Calculated properties

pristine Pt(111), MoO2Br2 adsorbed, 1.07 nm² cell by r2SCAN+rVV10 (remark: its electronic state is in doubt; the adsorbed molecule has a nearly broken bond) => Δμ_z of the cell on adsorption, with z along the outward normal and positive meaning positive end outward -0.01 e Å, adsorption-induced work function change 0.03 eV, zero-point vibrational energy correction to E_ads 0.00 eV, entropy change on adsorption (harmonic approximation, 250 °C, 1 bar) -186 J/(mol K)
model native oxide of Mo: a-MoO₃, 4.1 OH nm⁻², RuO4 adsorbed, 1.46 nm² cell by r2SCAN+rVV10 (remark: one patch of a glass that a learned potential made) => Δμ_z of the cell on adsorption, with z along the outward normal and positive meaning positive end outward 0.05 e Å, zero-point vibrational energy correction to E_ads 0.02 eV, entropy change on adsorption (harmonic approximation, 250 °C, 1 bar) -145 J/(mol K)
a-Al₂O₃ with a surface OH coverage of 7.2 per nm², WOCl4 adsorbed, 1.11 nm² cell by r2SCAN+rVV10 (remark: includes a surface proton's move; one patch of a glass that a learned potential made; the slab has a lower form) => Δμ_z of the cell on adsorption, with z along the outward normal and positive meaning positive end outward -0.29 e Å, zero-point vibrational energy correction to E_ads 0.08 eV, entropy change on adsorption (harmonic approximation, 250 °C, 1 bar) -194 J/(mol K)
methylated amorphous SiO2 (a model of SiOCH), with 2.8 Si-CH3 and 1.4 OH per nm², H2 adsorbed on a full inhibitor layer of bis(dimethylamino)dimethylsilane (bound by SiMe2(NMe2)2 + H* → SiC4H12N* + C2H7N; 0.7 per nm²), 1.45 nm² cell by r2SCAN+rVV10 (remark: one patch of a glass that a learned potential made; the slab may have a lower form) => Δμ_z of the cell on adsorption, with z along the outward normal and positive meaning positive end outward -0.01 e Å, zero-point vibrational energy correction to E_ads 0.04 eV, entropy change on adsorption (harmonic approximation, 250 °C, 1 bar) -66 J/(mol K)
(0001) face of 4H-SiC with a single hydrogen atom on every outermost silicon, MoO2Cl2 adsorbed, 0.98 nm² cell by r2SCAN+rVV10 (remark: on the hexagonally stacked one of this polytype's two terraces) => Δμ_z of the cell on adsorption, with z along the outward normal and positive meaning positive end outward -0.10 e Å, zero-point vibrational energy correction to E_ads 0.01 eV, entropy change on adsorption (harmonic approximation, 250 °C, 1 bar) -157 J/(mol K)
a-HfO₂ with a surface OH coverage of 6.7 per nm², H2O adsorbed on a full inhibitor layer of chlorotrimethylsilane (bound by SiMe3Cl + H* → SiC3H9* + HCl; 2.5 per nm²), 1.19 nm² cell by r2SCAN+rVV10 (remark: one patch of a glass that a learned potential made) => Δμ_z of the cell on adsorption, with z along the outward normal and positive meaning positive end outward -0.01 e Å, zero-point vibrational energy correction to E_ads 0.11 eV, entropy change on adsorption (harmonic approximation, 250 °C, 1 bar) -153 J/(mol K)
Si(100)-(2×1), with one OH and one H on each dimer, and every OH on the same side of the row, butanethiol adsorbed, 1.18 nm² cell by r2SCAN+rVV10 => Δμ_z of the cell on adsorption, with z along the outward normal and positive meaning positive end outward -0.02 e Å, zero-point vibrational energy correction to E_ads 0.05 eV, entropy change on adsorption (harmonic approximation, 250 °C, 1 bar) -185 J/(mol K)
w-CoO(0001) with a bridging OH density of 5.7 × 10¹⁴ cm⁻² (Co native oxide model), (dimethylamino)trimethylsilane adsorbed, 1.40 nm² cell by r2SCAN+rVV10 => Δμ_z of the cell on adsorption, with z along the outward normal and positive meaning positive end outward 0.23 e Å, zero-point vibrational energy correction to E_ads 0.02 eV, entropy change on adsorption (harmonic approximation, 250 °C, 1 bar) -182 J/(mol K)
pristine Ru(0001), bis(tert-butylimido)bis(dimethylamido)molybdenum adsorbed, 1.57 nm² cell by r2SCAN+rVV10 => Δμ_z of the cell on adsorption, with z along the outward normal and positive meaning positive end outward 1.51 e Å, adsorption-induced work function change -1.76 eV, zero-point vibrational energy correction to E_ads 0.00 eV, entropy change on adsorption (harmonic approximation, 250 °C, 1 bar) -306 J/(mol K)
a-TiO₂ with a surface OH coverage of 4.1 per nm², tetrakis(dimethylamido)hafnium adsorbed, 1.46 nm² cell by r2SCAN+rVV10 (remark: one patch of a glass that a learned potential made) => Δμ_z of the cell on adsorption, with z along the outward normal and positive meaning positive end outward 0.66 e Å, zero-point vibrational energy correction to E_ads 0.24 eV, entropy change on adsorption (harmonic approximation, 250 °C, 1 bar) -320 J/(mol K)
amorphous WO3 with 4.1 OH per nm² (a model of tungsten's native oxide), carrying the product of O-H* + Ru(EtCp)2 → O-Ru(EtCp)* + EtCpH, H2 adsorbed, 1.46 nm² cell by r2SCAN+rVV10 (remark: one patch of a glass that a learned potential made) => Δμ_z of the cell on adsorption, with z along the outward normal and positive meaning positive end outward 0.17 e Å, zero-point vibrational energy correction to E_ads 0.15 eV, entropy change on adsorption (harmonic approximation, 250 °C, 1 bar) -122 J/(mol K)
amorphous Ta2O5 with 4.7 OH per nm², H2 adsorbed on a full inhibitor layer of butylphosphonic acid (bound by BuPO3H2 + OH* → PC4H10O3* + H2O; 4.7 per nm²), 1.27 nm² cell by r2SCAN+rVV10 (remark: one patch of a glass that a learned potential made; the reference surface relaxed to a lower form; the slab has a lower form) => Δμ_z of the cell on adsorption, with z along the outward normal and positive meaning positive end outward -0.01 e Å, zero-point vibrational energy correction to E_ads 0.07 eV, entropy change on adsorption (harmonic approximation, 250 °C, 1 bar) -85 J/(mol K)
bare Cu(111), bis(hexafluoroacetylacetonato)copper adsorbed, 1.48 nm² cell by r2SCAN+rVV10 (remark: a lower, reacted state exists; the adsorbed molecule has a nearly broken bond) => Δμ_z of the cell on adsorption, with z along the outward normal and positive meaning positive end outward -0.21 e Å, adsorption-induced work function change 0.25 eV, zero-point vibrational energy correction to E_ads -0.10 eV, entropy change on adsorption (harmonic approximation, 250 °C, 1 bar) -168 J/(mol K)
clean (100)-oriented TiN surface, dichlorobis(cyclopentadienyl)hafnium adsorbed, 1.16 nm² cell by r2SCAN+rVV10 => Δμ_z of the cell on adsorption, with z along the outward normal and positive meaning positive end outward 0.16 e Å, adsorption-induced work function change -0.26 eV, zero-point vibrational energy correction to E_ads -0.04 eV, entropy change on adsorption (harmonic approximation, 250 °C, 1 bar) -182 J/(mol K)
bare cubic TaN(100), distorted, MoO2Cl2 adsorbed, 1.54 nm² cell by r2SCAN+rVV10 (remark: the ideal slab's distortion is peculiar to this cell) => Δμ_z of the cell on adsorption, with z along the outward normal and positive meaning positive end outward -0.70 e Å, adsorption-induced work function change 0.73 eV, zero-point vibrational energy correction to E_ads 0.05 eV, entropy change on adsorption (harmonic approximation, 250 °C, 1 bar) -222 J/(mol K)
hydroxylated monoclinic ZrO₂ (1̄11) surface with a bridging OH density of 4.5 nm⁻², H2 adsorbed on a full inhibitor layer of butylphosphonic acid (bound by BuPO3H2 + OH* → PC4H10O3* + H2O; 4.5 per nm²), 1.33 nm² cell by r2SCAN+rVV10 (remark: the reference surface relaxed to a lower form) => Δμ_z of the cell on adsorption, with z along the outward normal and positive meaning positive end outward 0.01 e Å, zero-point vibrational energy correction to E_ads 0.03 eV, entropy change on adsorption (harmonic approximation, 250 °C, 1 bar) -50 J/(mol K)
pristine Mo(110), tris(dimethylamino)(methyl)silane adsorbed, 1.12 nm² cell by r2SCAN+rVV10 => Δμ_z of the cell on adsorption, with z along the outward normal and positive meaning positive end outward 1.20 e Å, adsorption-induced work function change -1.97 eV, zero-point vibrational energy correction to E_ads 0.06 eV, entropy change on adsorption (harmonic approximation, 250 °C, 1 bar) -262 J/(mol K)
pristine Co(0001), Hf(NO3)4 adsorbed, 0.84 nm² cell by r2SCAN+rVV10 (remark: a lower, reacted state exists) => Δμ_z of the cell on adsorption, with z along the outward normal and positive meaning positive end outward -0.17 e Å, adsorption-induced work function change 0.38 eV, zero-point vibrational energy correction to E_ads -0.07 eV, entropy change on adsorption (harmonic approximation, 250 °C, 1 bar) -224 J/(mol K)
pristine W(110), (diethylamino)trimethylsilane adsorbed, 1.13 nm² cell by r2SCAN+rVV10 => Δμ_z of the cell on adsorption, with z along the outward normal and positive meaning positive end outward 0.96 e Å, adsorption-induced work function change -1.54 eV, zero-point vibrational energy correction to E_ads -0.04 eV, entropy change on adsorption (harmonic approximation, 250 °C, 1 bar) -210 J/(mol K)
β-Si3N4(0001) with 6.0 OH and 6.0 NH per nm², carrying the product of O-H* + MoCl5 → O-MoCl4* + HCl, H2 adsorbed, 1.50 nm² cell by r2SCAN+rVV10 (remark: the precursor's own reaction is doubtful; the slab has a lower form) => Δμ_z of the cell on adsorption, with z along the outward normal and positive meaning positive end outward 0.00 e Å, zero-point vibrational energy correction to E_ads 0.03 eV, entropy change on adsorption (harmonic approximation, 250 °C, 1 bar) -49 J/(mol K)
Si0.5Ge0.5(100)-(2×1), with one H on each dimer atom, tetrakis(dimethylamido)hafnium adsorbed, 1.22 nm² cell by r2SCAN+rVV10 (remark: one random arrangement of the alloy) => Δμ_z of the cell on adsorption, with z along the outward normal and positive meaning positive end outward 0.15 e Å, zero-point vibrational energy correction to E_ads 0.02 eV, entropy change on adsorption (harmonic approximation, 250 °C, 1 bar) -212 J/(mol K)